According to GGA-PBEsol, Zn_{In} (12-fold site) in In₇Pt₂Ca (Fmmm, orthorhombic) (substituted fraction x = 1/21) (remark: doubtful: it relaxed to a cell whose proportions differ from the given one's by over 8%) has a substitution energy of 0.45 eV.
According to SOGGA, Zr_{Ru} in rutile RuO₂ (substituted fraction x = 1/8) has a substitution energy of -5.83 eV.
According to r²SCAN+D3(BJ), As_{Se} (site 6 of 8) in Sn₂VTiSe₈ (P1, triclinic) (substituted fraction x = 1/16) (remark: doubtful) has a substitution energy of 1.12 eV.
At the GGA-PBEsol level, Mg_{In} (next to 1 As and 3 Sb) in Al₄In₂AsSb₅ (P1, triclinic) (substituted fraction x = 1/4) (remark: doubtful) shows a substitution energy of -0.08 eV.